DFT results

compound & symmetry & theory & ΔE$_f$ [eV per atom] \\
\hline
tetragonal Sc$_3$Ir$_4$Zn & P4/mmm & r²SCAN & -0.91 \\
cubic MnCo$_3$ & Fm$\bar{3}$m & r²SCAN & -0.10 \\